Compound & Space group & Functional & G-modulus [GPa] & E-modulus [GPa] \\
\hline
rhombohedral Pt$_{4}$AsTe$_{3}$ & R$\bar{3}$m & DFT (r2SCAN) & 20 & 50 \\
Rb3LaIrO6 & R-3c & DFT (r2SCAN) & 26 & 65 \\
Co3Sn2S2 & R-3m & DFT (r2SCAN) & 63 & 160 \\
orthorhombic Cd$_{3}$Se$_{2}$S & Immm & r²SCAN+rVV10 & 37 & 96 \\
orthorhombic Lu$_{2}$MnSi$_{4}$ & Amm2 & DFT (r2SCAN) & 63 & 152 \\
orthorhombic YICl$_{2}$ & Cmcm & r²SCAN+rVV10 & 15 & 38 \\
monoclinic Ba$_{2}$CaCrO$_{6}$ & P2$_{1}$/m & r²SCAN+U & 22 & 56 \\
monoclinic YBiO$_{4}$ & P2/c & r²SCAN+rVV10 & 37 & 103 \\